* LaRhSb2, film, in (100) orientation,, approximately 13 Å thick, indexed in the ordered unit cell, with Lu on the outermost La sites: r2SCAN DOS within ~0.2 eV of E_F 0.668 states/eV per atom
* Au4Cu (I4/mmm), neutral gold-site vacancy (next to 8 Au and 4 Cu), supercell of 25 atoms: r2SCAN DOS within ~0.4 eV of E_F 0.264 states/eV per atom
* TaNb3Ir8 (P1): r2SCAN mean atomic volume 15.4 Å^3/atom
* CrGeO4 (I4_1md): LDA DOS within ~0.4 eV of E_F 0.204 states/eV per atom, degree of spin polarisation around E_F 99.45 %, largest atomic spin magnetic moment 2.122 μB
* Sn2GeSi (Cm), neutral Ge vacancy (next to 4 Sn), 24-atom cell, from the pure elements: HSE06 (remark: doubtful: it includes the strain energy of another functional's geometry) formation enthalpy 2.07 eV
* PdNi4, film, in (110) orientation,, approximately 8 Å thick, {210} in cubic notation: HSE06 (remark: doubtful) vacuum work function 4.13 eV
* SrCoO2Br (Cmcm): HSE06 largest atomic spin magnetic moment 1.808 μB
* Sn3PtS5Te3 (Cm), neutral oxygen in an interstitial position, 24-atom host supercell, chemical potentials taken from the elemental phases: MACE-MPA-0 (machine-learned potential) (remark: doubtful: it includes the strain energy of another functional's geometry) formation enthalpy -1.16 eV
* Cu3NiV4O14 (P1): PBEsol+DMFT largest screened d-shell local moment in the paramagnetic phase 1.823 μB, largest instantaneous d-shell magnetic moment 1.879 μB
* MgCr5S8 (I-4m2), neutral chromium-site vacancy (6-fold site), 28-atom host supercell, chemical potentials taken from the elemental phases: PBEsol formation enthalpy 2.39 eV
* InGaS3 (P6_1), germanium incorporated on the gallium sublattice, 1 out of 6: HSE06 (remark: doubtful: it includes the strain energy of another functional's geometry) substitutional energy 2.47 eV
* Fr4RbBr5 (100) surface (Immm), 10.2 Å thick layer: PBEsol surface formation energy 0.17 J m⁻²